DFT results

With PBE0-D3(BJ)/SMD//B3LYP-D4 with 12 explicit outer waters, we obtain for the acid dissociation [Hf(C2O4)(H2O)6]²⁺ ⇌ [Hf(C2O4)(OH)(H2O)4]⁺ + H2O + H⁺ in water (ligand, in any protonation state: oxalate) (remark: the same calculation in ωB97M-V/SMD missed its lab check; the method's mean absolute error on like measurements is 2.2 log units) a pKa (25 °C) of -3.0.

With r²SCAN on r²SCAN+rVV10 geometries, we obtain for a surface Al atom (bonded to F and 3 N; 1.7 Å below the adsorbate-free surface's top heavy atom) beside reacted SiMe3Cl (split into C3H9Si (on F) and Cl (on Al)) on AlN(0001), with three F for every four top Al atoms (coverage 1.00 per nm²) (remark: the slab has an unscreened polarization field; other products may be lower) an Al Bader charge (ground state) of 2.43 e and an atoms-in-molecules (AIM) charge on Al with the core vacancy present and its charge counted of 2.78 e.

Calculations on an In atom (bonded to 6 O; 3.40 Å from the defect) at interstitial H (charge +1; as a hydroxyl; nearest metals Ga at 2.4 Å, In at 2.6 Å, In at 2.7 Å, In at 3.4 Å and In at 3.6 Å) in amorphous oxide of In and Ga in the atomic ratio 3:1 with HSE06 on r²SCAN geometries (remark: such values missed their lab check, which had only other elements; a learned potential made the glass) yield a C_Q (e²qQ/h) of ¹¹⁵In of -199 MHz.

Calculations on S on O's site next to a vacancy of O in wurtzite ZnO in P63mc (charge 0, Cs symmetry, local vibrational mode: the 3rd highest of 3, in a phonon gap) with PBEsol at r²SCAN's lattice (remark: its lab check passed, but had no case like this) yield a harmonic wavenumber of 336 cm⁻¹.

Calculations on the aqueous equilibrium [Ru(C3H4N2)2(H2O)4]³⁺ ⇌ [Ru(C3H4N2)2(OH)(H2O)3]²⁺ + H⁺ (ligand, in any protonation state: pyrazole) with ωB97M-V/SMD//B3LYP-D4 with 12 explicit outer waters (remark: this method missed its lab check; the method's mean absolute error on like measurements is 1.6 log units) yield a pKa (25 °C) of 0.5 and a standard Gibbs energy of reaction (Δ_rG°) at 25 °C of 3.1 kJ mol⁻¹.

With transition-state theory on HSE06-D3(BJ)//r²SCAN+rVV10, we obtain for the etch step Cl2(g) → Cl (on a further Ge) + Cl (on a further Ge), with the surface's Ge-Ge and Ge-Ge parted, and Ge-H formed (the first reaction of Cl2 near the Ge-Ge back bond of (*Ge)GeCl3; once the site has reacted with 2 HCl) on (111) surface of germanium with every outermost atom terminated by a single hydrogen atom (cell area 1.25 nm²) (remark: r2SCAN+rVV10 missed its lab check on barriers; another bond may react more easily; its electronic state is in doubt) a decadic logarithm of the barrier-crossing frequency per vacant site in s⁻¹ from the gas at 1 Torr and 25 °C of -9.2, a decadic logarithm of the barrier-crossing frequency per vacant site in s⁻¹ from the gas at 1 Torr and 250 °C of -3.9, a decadic logarithm of the barrier-crossing frequency per vacant site in s⁻¹ from the gas at 1 Torr and 600 °C of -0.9, a log10 of the rate constant in s⁻¹ for reaction from the adsorbed state at 25 °C of -3.9, a log10 of the rate constant in s⁻¹ for reaction from the adsorbed state at 250 °C of 3.2 and a log10 of the rate constant in s⁻¹ for reaction from the adsorbed state at 600 °C of 7.0.

With r²SCAN+rVV10, we obtain for the etch step CCl4(g) → CCl3 (on 2 Ga) + Cl (on 1 Ga), where the CCl3 is held only through its Cl, with no bond from its C to the surface (CCl4 breaking its C-Cl bond) on unpassivated GaN(10-10) surface (cell area 0.99 nm²) (remark: not checked against measurements; a far lower form of the product probably exists; a structure isn't fully relaxed; the path was followed in a higher electronic state) a backward activation energy E_a,b of 0.49 eV.

Calculations on a shorted ZrN/Hf0.5Zr0.5O2/ZrN ferroelectric capacitor (Pca21 film, all layers (001)-oriented) (8 cation planes thick, ordered alloy, rock-salt ZrN strained to fit the film, abrupt single-domain model, polarization counted from cubic fluorite, polarized from bottom to top, with one O moved from the film's outermost layer into the electrode at the top interface, one per 53 Å², neutral cell, planes counted from the interface that the polarization points away from) with r²SCAN+rVV10 (remark: not checked against measurements) yield a change in band position relative to the Fermi level in cation plane 1 on introducing the defect of -0.10 eV, a change in band position relative to the Fermi level in cation plane 2 on introducing the defect of -0.09 eV, a change in band position relative to the Fermi level in cation plane 3 on introducing the defect of -0.07 eV, a change in band position relative to the Fermi level in cation plane 4 on introducing the defect of -0.05 eV, a change in band position relative to the Fermi level in cation plane 5 on introducing the defect of -0.05 eV and a change in band position relative to the Fermi level in cation plane 6 on introducing the defect of -0.06 eV.

With HSE06 ΔSCF on r²SCAN geometries, we obtain for As on B's site next to interstitial H in cubic BAs in F-43m (charge +1, atom: B with 4 As at 2.06 to 2.08 Å, 3.4 Å from the defect) (remark: such values missed their lab check, which had only other elements; one k-point can split like atoms by about 0.3 eV) a ΔBE(B 1s) vs. defect-free bulk of 0.49 eV.

With HISS, we obtain for interstitial N in alpha-Al2O3 in R-3c (net spin 1 μB at charge +2 and 2 μB at charge +1) (remark: the same atoms are lower as another defect; a lower electronic state was found; one vibration describes it poorly; the carrier changes its orbital on the way; such barriers missed their lab check, and real ones can be far lower) a height of the crossing point above the initial-state minimum in the configuration coordinate diagram, hole capture at q = +1 of 0.02 eV.

With r²SCAN+rVV10, we obtain for a C atom (in C5O5W; bonded to O and W; C-O 1.14 Å, C-W 2.05 Å; one of 4 alike) of the adsorbed product of the step W(CO)6 → W(CO)5* + CO on α-cristobalite SiO2(101) surface with 4.9 single silanol groups per nm² (at a coverage of 0.61/nm²) (remark: the product may have lower forms) a height relative to the topmost heavy atom of the surface before adsorption of 2.4 Å.

With r²SCAN, we obtain for a Zn atom (bonded to 5 O; to 4 O without the defect; 3.99 Å from the defect) at an O vacancy with one H 2.9 Å away (charge -1; as H on metal; the missing O was bonded to 1 In and 3 Zn; the metals nearest to the vacant site are Zn at 1.5 Å, Zn at 1.6 Å, Zn at 1.9 Å, In at 2.7 Å and In at 2.9 Å) in amorphous oxide of In and Zn in the atomic ratio 1:2 (remark: not checked against measurements; a learned potential made the glass; metals trap two of the electrons, and in HSE06 such forms are almost never as stable as charge +1; without the cell's charged background, about 0.2 eV higher per unit of positive charge; with the core hole its sign may differ) a Zn 1s BE shift (initial state only) vs. mean Zn BE of the defect-free film of -0.06 eV and a Zn 1s binding energy shift without final-state effects, relative to the same atom in the absence of the defect of -0.26 eV.